DFT results

crystal; space group; case; functional; birefringence at 1550 nm; shortest phase-matched harmonic [nm]
AlTe₂Tl; #122; wavelength: 1550; crystal optics for second-harmonic generation (r²SCAN+rVV10's bands, shifted to HSE06's gap); 0.403; 586